DFT results

[RPBE//rev-vdW-DF2] the reaction HCOOH* → HCOO* + H* on Ru(10-15) precovered with 1.8 (EtCp) per nm², 1.69 nm² cell (remark: not checked against measurements; an adsorbed state may be short-lived): reaction energy with each species adsorbed separately = -1.15 eV